Simulation summary

Calculations on Rh-doped Σ9 (114)[1-10] symmetric tilt grain boundary in bcc Mo (solute at the Mo site with the most free volume, 1 atom per 0.84 nm²) with r²SCAN (remark: this method missed its lab check) yield a dopant or impurity segregation energy, bulk Mo substitutional site as zero (negative if trapped) of -0.66 eV. Calculations on Mn at the Mo(110)/Ti(0001) coincidence interface (solute on the most compressed Mo site, 1 solute per 1.05 nm², 15:14 surface-cell match, 0.4° rotation, Ti strained 1.4% and -0.6%) with r²SCAN (remark: not checked against measurements; an idealized interface, with no sites tried inside the Ti; the partner has distorted) yield a dopant or impurity segregation energy, bulk Mo substitutional site as zero (negative if trapped) of 0.17 eV. Calculations on bismuth at the coincidence-lattice interface of molybdenum (110) with the titanium-terminated (111) face of TiN (area per solute 0.98 nm², supercell with 14:13 surface cells, rotation angle 0.8°, in-plane strains in TiN of 0.2% and -2.7%) with r²SCAN (remark: not checked against measurements; an idealized interface, with no sites tried inside the TiN) yield an E_seg at the most favorable segregation site, relative to a substitutional site in bulk Mo (negative if bound) of -1.21 eV.